Simulation summary

Crystal; Case; Method; Remark; Result
surface reaction MoNI3(ads) → MoI3(ads) + N(ads) on the Mo/N termination of β-Mo2N(001); -; harmonic transition-state theory on r2SCAN+rVV10//rev-vdW-DF2; "the same calculation in rev-vdW-DF2 missed its lab check on barriers; the program warned about an electronic state; the barrier may be far too high, as the path may not begin at the reactant's lowest pose; only an estimate, as no saddle converged"; "log10 of the rate constant of the forward reaction in s⁻¹ at 200 °C 1.3; log10 of the rate constant of the forward reaction in s⁻¹ at 300 °C 3.3; log10 of the rate constant of the forward reaction in s⁻¹ at 400 °C 4.7"
gaseous Ni(CH3O)(acac); acac: acetylacetonate; ωB97M-V//ωB97X-D3(BJ); the singlet is spin-contaminated, so the true gap may be twice this; ΔEST (singlet minus triplet) 37.1 kJ/mol
germanium-doped tetragonal-phase Hf0.5Zr0.5O2 (P42/nmc), doping level 6.25% of cation sites; epitaxially strained to the (001) plane of the polar phase at -2% biaxial strain, in its own lowest-energy orientation, single Hf15Zr15Ge2O64 SQS; r2SCAN+rVV10; -; "Bader charge of Ge (average) 2.50 e; Bader charge of Hf (average) 2.74 e; Bader charge of Zr (average) 2.70 e; Bader charge of O (average) -1.35 e"
electron-impact fragmentation of GeCl2(PH3) gas into the cation GeCl(PH3)⁺ and the atomic anion Cl⁻; -; r2SCAN-D4//ωB97X-D3(BJ); not checked against measurements; thermochemical onset at 0 K 7.04 eV